crystal & symmetry & system & method & result \\
\hline
AlBaGa3 & I4mm & - & DFT-r2SCAN & volume 22.7 Å³ per atom \\
TaTi2W5 & C2/m & +1.5% biaxial strain parallel to (001) & DFT-r2SCAN & lattice constant a 5.609 Å; lattice constant b 9.122 Å; lattice constant c 5.446 Å; density 15.22 g/cm³; mean distance to the nearest neighbour 2.721 Å; shortest distance from Ta to its first shell of neighbours 2.723 Å \\
ZrRu4Zn2Ge & P4/mmm & - & DFT-PBEsol & bulk modulus 214 GPa \\
C5Si4Ti & P3m1 & - & DFT-PBEsol & lowest optical phonon at the zone centre (negative if imaginary) 90.10 cm⁻¹; mean electronic relative permittivity 9.615; long-wavelength refractive index (mean over directions) 3.101 \\